Simulation summary

optB88-vdW//rev-vdW-DF2 run on the reaction Ru(dmbd)(CO)3* → Ru(dmbd)(CO)2* + CO* on Al-terminated RuAl(100) precovered with 1.2 dmbd per nm², 1.61 nm² cell, dmbd: 2,3-dimethylbutadiene (remark: the same calculation in rev-vdW-DF2 missed its lab check on clean surfaces' barriers; the barrier may be far too high, as the path may not begin at the reactant's lowest pose; the saddle has no imaginary mode on a rigid slab; it binds differently on the clean surface) finished: transition-state destabilisation relative to the clean surface, both energies referenced to the gas (positive = less stable) = 0.11 eV
HSE06-D3(BJ)//r2SCAN+rVV10 run on solid TiO2 in I41/amd, etch reaction TiO2(s) + 4 CF3COOH(g) → Ti(CF3COO)4(g) + 2 H2O(g) (remark: only r2SCAN+rVV10 has a lab check's verdict; the last uptake includes an O atom's return to its site) finished: overall reaction energy per removed atom = 1.36 eV
r2SCAN+rVV10 run on hydroxylated α-Al2O3(0001) surface with 15.3 bridging OH groups per nm², N atom (bonded to 3 C and Al) of intact adsorbed AlH3(NMe3), adsorbed at a surface density of 0.73 × 10¹⁴ per cm² finished: N-C bond distance = 1.47 Å, N-Al bond distance = 2.22 Å, vertical position with respect to the top non-H surface atom prior to adsorption = 4.3 Å
transition-state theory on rev-vdW-DF2//r2SCAN+rVV10 run on α-cristobalite SiO2(101) with a single-silanol surface concentration of 4.9 × 10¹⁴ cm⁻², reaction B-O-H* + GaMe3 → B-O-GaMe2* + CH4 (next cycle's ligand exchange; following O-H* + BCl3 → O-BCl2* + HCl and then O-BCl2* + H2O → O-BCl(OH)* + HCl and then O-BCl(OH)* + H2O → O-B(OH)2* + HCl; the grafted B is bonded to one O of the surface), calculated in a cell of 1.63 square nanometers (remark: r2SCAN+rVV10 missed its lab check on barriers) finished: log10 of the first-order rate constant in s⁻¹ for barrier crossing from the adsorbed state at 300 °C = 5.9, log10 of the first-order rate constant in s⁻¹ for barrier crossing from the adsorbed state at 400 °C = 6.9
RPBE//rev-vdW-DF2 run on reaction TaH(NH2)Cp2* → TaHCp2(NH)* + H* on N-terminated ε-TaN(10-11) (remark: this method puts whole depositions too far uphill; an adsorbate's ring lies on the surface, and has nearly left its metal) finished: ΔE_rxn (species adsorbed separately) = -1.44 eV
HSE06 on r2SCAN geometries run on amorphous 10:1:1 indium-gallium-zinc oxide, O atom (bonded to 3 In; 2.44 Å from the defect) at an O vacancy (charge 0; the missing O was bonded to 2 In, 1 Ga and 1 Zn; nearest metals In at 1.4 Å, Ga at 1.7 Å, In at 2.5 Å, Zn at 2.6 Å and In at 3.5 Å) (remark: such values missed their lab check; a learned potential made the glass) finished: ¹⁷O C_Q = 5.00 MHz
HISS run on HZO in Pc, monoclinic, nitrogen interstitial (N(i)), total spin moment of 1 μB in the +4 charge state and 0 μB in the +3 charge state, with a metastable structure in the +4 charge state (remark: one charge is never the lowest (negative U)) finished: configuration coordinate displacement ΔQ for the +4/+3 transition = 3.47 amu^½ Å, largest atom displacement on changing charge state, +4/+3 = 0.17 Å
rev-vdW-DF2 run on reaction Ir(C2H4)2(acac)* → Ir(CH3C(O)CC(CH3)O)(C2H4)2* + H* on Ir(211) precovered with 6.6 CH3 per nm², 1.82 nm² cell, acac: acetylacetonate (remark: this method missed its lab check on clean surfaces' barriers; the barrier may be far too high, as the path may not begin at the reactant's lowest pose; DFT didn't follow the whole path) finished: Ea from the adsorbed reactant = 1.53 eV, ETS − E(gas-phase reactant) = 0.78 eV
r2SCAN run on interstitial H near the interface of amorphous Al2O3 on bixbyite In2O3(001), 2.1 Å into the bixbyite In2O3 from interface 1, bonded to 1 O at charge +1, bonded to 1 In at charge -1 (remark: one site in one model; not converged with the cell's size; its depth differs with its charge; the same calculation in HSE06 missed its lab check) finished: U_eff (q = 0) = -2.91 eV
r2SCAN+rVV10 run on layered hexagonal (flat-constrained) Al0.75Sc0.25N anion-doped with O on 6.25% of anion sites and charge-compensated by vacancies on 2.08% of cation sites, Al35Sc12N45O3 SQS supercell, one configuration, coherent with wurtzite (0001) at +1% biaxial strain finished: cell volume normalized per cation site = 20.24 Å^3, ratio of the c to the a lattice parameter = 1.357, mean of the two in-plane normal stresses (positive in tension) = -20.5 GPa
LAK on r2SCAN geometries run on amorphous 2:1:2 indium-gallium-zinc oxide, O atom (bonded to 2 In, 1 Ga and 1 Zn; 2.82 Å from the defect) at an O vacancy (charge 0; the missing O was bonded to 2 In, 1 Ga and 1 Zn; nearest metals Zn at 1.5 Å, Ga at 1.6 Å, In at 2.7 Å, In at 2.7 Å and Zn at 3.2 Å) (remark: such values missed their lab check; a learned potential made the glass) finished: ¹⁷O C_Q = -2.47 MHz
rev-vdW-DF2//r2SCAN+rVV10 run on Si(111) surface with each topmost Si atom capped by a single OH, etch step (*Si)3Si(OH) + HF(g) + H2O(g) → (*Si)3SiF + H2O(g) + H2O(g) (HF replacing OH, with H2O as the proton's relay), computational cell spanning 1.15 nm² in the surface plane (remark: r2SCAN+rVV10 missed its lab check on barriers; a higher saddle may lie on the way) finished: E(TS) − E(adsorbed reactants) = 0.87 eV, TS energy relative to isolated reactants = -0.84 eV, reverse activation barrier with respect to the adsorbed final state = 0.60 eV, overall reaction barrier, taken as the greatest climb from any state to a later one on the energy profile including desorption = 1.43 eV